DFT results

r2SCAN gives a neutral Ca vacancy defect in CaSn₂Te₃ (Immm, no. 71) (Ca-rich) an energy of formation of 3.66 eV. HSE06 predicts that PbZnAlF₇ (C2/c, no. 15) has a calculated E_gap of 6.91 eV. r²SCAN+rVV10 gives Ti₄Nb₂AgHg (Pmmm, no. 47) a G of 73 GPa and a Young's modulus of 187 GPa. r2SCAN predicts that barium borate (Pbcn, no. 60) has a magnetic moment of 0.00 μ_B/atom. HSE06 predicts that Li₃Ga₃As₄O₁₂ (I4̄3d, no. 220) has a calculated E_gap of 5.47 eV. r2SCAN gives the (112) surface of AcPd2As2 (I4/mmm) a work function φ of 3.68 eV. r2SCAN gives quartz-type boron phosphate a G of 89 GPa and a Young's modulus of 204 GPa. r2SCAN predicts that CaCuN (P4₂/mmc, no. 131) has a mass density of 4.31 g/cm³, an energy above the convex hull of competing phases of -62 meV per atom and an E_coh per atom of 4.25 eV/atom. r2SCAN predicts that a (111)-oriented surface of antiperovskite Co₃InN has a work function φ of 4.74 eV. r2SCAN gives Li2PrAlO4 (I-42m) a bulk elastic modulus of 129 GPa. r2SCAN gives Fe₉Ni₂Ga (P3̄m1, no. 164) a mass density of 8.07 g/cm³, an energy above the convex hull of competing phases of 89 meV per atom, an E_coh per atom of 4.52 eV/atom and a N(EF) of 0.83 per eV per atom. r²SCAN+rVV10 gives BaSc2Hf4Se12 (P-31m) a ΔHf of -1.75 eV/atom. the study of doping limits (r²SCAN+rVV10, against HSE06's band edges) gives In₃GaP₄ (P4̄m2, no. 115) a lowest Fermi level attainable by p-type doping, referenced to the VBM of -0.49 eV and an n-type doping limit below the conduction band minimum of -0.53 eV. r2SCAN gives NaY14Ga3S12 (Cm) a ΔHf of -1.96 eV/atom. r²SCAN+rVV10 predicts that Rb₂NaLiCa₄I₁₂ (P2₁/c, no. 14) has a calculated E_gap of 4.26 eV. r2SCAN predicts that Sc₂InGa₂ (P4/mbm, no. 127) has a bulk elastic modulus of 84 GPa.